First-principles data

Within PBEsol+DMFT, the (10-11) face of NiAl6 (R-3, rhombohedral) (d_slab = 13.8 Å) is found to have a calculated band gap E_g of 0.00 eV.
YMn2Si (R3m, rhombohedral) was studied in DFT-HSE06, where its calculated band gap E_g equals 0.00 eV.
Within HISS, the (001) face of WRu12 (Im-3, cubic) (d_slab = 3.6 Å) is found to have a calculated band gap E_g of 0.00 eV.
The (100) face of Pd6CuZn2 (Fmmm, orthorhombic) (d_slab = 4.0 Å) was studied in DFT-PBEsol, where its calculated band gap E_g equals 0.00 eV.
Within DFT (LDA), the (010) face of BaSn2Te3 (P-1, triclinic) (d_slab = 20.9 Å) is found to have a calculated band gap E_g of 0.53 eV.
Within DFT-PBEsol, the (10-10) surface of YbAuIn (P-62m) (20.2 Å film) is found to have a calculated band gap E_g of 0.00 eV.
Li2SnF6 (P321) was studied in GW (G0W0@HSE06), where its calculated band gap E_g equals 10.78 eV.
Within DFT-HSE06, Ti4MoC4 (I4/m, tetragonal) is found to have a calculated band gap E_g of 0.00 eV.
The (010) surface of ScHf2Zr3N6 (C2/m) (9.6 Å film) was studied in DFT-PBEsol, where its calculated band gap E_g equals 0.00 eV.
The (100) face of AgIBr2 (C2/m, monoclinic) (d_slab = 3.7 Å) was studied in sX-LDA, where its calculated band gap E_g equals 1.71 eV.
InGaAl2N3P (Cm, monoclinic) was studied in CAM-B3LYP, where its calculated band gap E_g equals 3.24 eV.
Within DFT-r2SCAN, Cs2PtH4 (P4_2/mnm, tetragonal) is found to have a calculated band gap E_g of 3.58 eV.